Crystal, Space group, Case, Functional, Lowest optical phonon frequency at Γ (imaginary shown as negative) [cm-1]
ZrSi2C3, "I-4m2, #119", -, GGA-PBEsol, 163.8
hexagonal WC, -, "ε = +2.4% along [0001], all other strain components zero", HSE, 526.7